Computed values

Compound; Symmetry; Functional; Width of the photon-energy range with hyperbolic dispersion [eV]; Absorptive part ε2 of the interband dielectric function averaged from 800 to 2500 nm
Ag3 Au1 Pt3; P6_3/m, No. 176; r2SCAN; 0.00; 52
Ga2 Ni5 Te4; P-3m1, No. 164; r2SCAN+rVV10; 0.00; 43
Cu1 Hf4 Ir3; I4/mmm, No. 139; r2SCAN; 0.00; 40
Ag6 Sc1 Zr1; Pmm2, No. 25; r2SCAN; 0.00; 32
Ag1 Au1 Mg1 Sr1; R3m, No. 160; r2SCAN; 0.00; 26
Mg2 Pd2 Si3; C2/m, No. 12; r2SCAN; 0.00; 28
Au1 Ir1 Zn2; Cmmm, No. 65; r2SCAN; 0.00; 21
As1 Ca1 Ir2 Si1; P4/nmm, No. 129; r2SCAN; 0.00; 25
In2 Mg1 Sr1 Zn1; I4mm, No. 107; r2SCAN; 0.00; 25
Eu1 Mn1 O4 Sr1; I4mm, No. 107; r2SCAN+U; 0.66; 1.4
Ca2 In1 Pt1; Amm2, No. 38; r2SCAN; 0.00; 31
Ag1 B1 Ti1; R3m, No. 160; r2SCAN; 0.00; 54
La2 Pd3 Rh1 Sn2; P3m1, No. 156; r2SCAN; 0.00; 19
Au1 La1 Sr1 Zn1; P4mm, No. 99; r2SCAN; 0.00; 40
Al3 La2 Pt4 Sn1; P-4m2, No. 115; r2SCAN; 0.00; 40
CaLa4Zn5; P4/mmm; r2SCAN; 0.00; 38
Nb2 Ta1 W1; P4/mmm, No. 123; r2SCAN; 0.00; 18
Ir2 Mg1 Rh1 Sc4; R-3m, No. 166; r2SCAN; 0.00; 35
Ge1 Hf4 Ni1; I422, No. 97; r2SCAN; 0.00; 49
Sr2CuAsN; P21/m; r2SCAN; 0.27; 6.4
Sc4Rh2CuZn; R-3m; r2SCAN; 0.00; 25
Sr2RhPd3Bi4; P-4m2; r2SCAN+rVV10; 0.00; 30
Ag1 Au4 Zn15; P4/mmm, No. 123; r2SCAN; 0.00; 41
C1 Se5 Zr4; C2/m, No. 12; r2SCAN; 0.24; 5.4
Nb4VMo5; P4/mmm; r2SCAN; 0.00; 34
Cd2 Ga1 Mg6; P-62m, No. 189; r2SCAN; 0.00; 68
Ag2 Ba1 Zn1; R-3m, No. 166; r2SCAN; 0.00; 31
Al4 Zn1; R-3m, No. 166; r2SCAN; 0.00; 66
Zr3RhS; Cmcm; r2SCAN; 0.00; 38
Rh2Zn2B; P4/mbm; r2SCAN; 0.65; 12
Ga7 Sn1; I4/mmm, No. 139; r2SCAN; 0.00; 57
In4 Ni1 Rh3; I4/mmm, No. 139; r2SCAN; 0.00; 19